{"formula": "alpha-magnesium pyrovanadate", "case": "F on the O site (F_O), at (0.32, 0.63, 0.65) on a 4e lattice site", "xc": "r2SCAN with HSE06 band edges", "remark": "further charges may be stable", "unpaired electron count at charge +1": 0.00, "unpaired electron count at charge 0": 1}
{"formula": "Ag2HgSnTe3S", "sg": "Cm", "case": "Te on S's site, in the growth that favours it most", "xc": "r2SCAN+rVV10 with HSE06 band edges", "remark": "Its formation energy is below zero at every Fermi level, so either the crystal takes up this defect in bulk, or a competing phase that would limit it isn't listed", "defect formation energy at the valence band maximum (q = 0) [eV]": -0.11}
{"formula": "B1 zinc monoxide(210) slab", "case": "terminated by half a plane of ZnO, with ZnO beneath, from the bulk band edges", "xc": "DFT-HSE06", "ionization potential (IP) [eV]": 6.05, "expt.": "ZnO (P63mc): ionisation energy = 7.4 eV"}
{"formula": "BeCd3Te4(102) slab", "sg": "I-42m, tetragonal", "case": "Te-terminated, with Cd3BeTe2 beneath", "xc": "r2SCAN+rVV10", "change in distance of the outermost Te atoms from the slab midplane on relaxation [Å]": 0.20}